First-principles data

Fe2Se3O9 (P63/m) by BLYP (remark: not the ground state) -> largest single-site spin moment (m_max) 3.924 μ_B
Ce₄IrRuFe₂Si₄ (I4̄2m) by GGA-PBEsol -> largest single-site spin moment (m_max) 0.460 μ_B, alloy formation enthalpy from the P4̄m2 parent compounds Ce₂RuFeSi₂ and Ce₂IrFeSi₂ 1.843 meV atom⁻¹
stranskiite (CuZn₂As₂O₈), (001) face, 18.8 Å thick film by PBEsol0 -> largest single-site spin moment (m_max) 0.753 μ_B
Cs₂MnH₃F₃ (Fmm2) by HSE -> largest single-site spin moment (m_max) 3.020 μ_B
ordered Si₂.₅Ge₀.₅N₄ (Pm), neutral missing Si atom (V_Si) (site 5 of 5), calculated in a cell of 28 atoms by GGA-PBE (remark: doubtful) -> largest single-site spin moment (m_max) 0.644 μ_B
SnSi₁₃ (R3), neutral missing Si atom (V_Si) (site 1 of 5), calculated in a cell of 42 atoms by rVV10 -> largest single-site spin moment (m_max) 0.005 μ_B
ScBi₂FeO₆ (R3) by GGA-PBEsol -> largest single-site spin moment (m_max) 3.938 μ_B
LiNiO₂ (C2/m), (100) face, 4.8 Å thick film by GGA-PBE -> largest single-site spin moment (m_max) 0.636 μ_B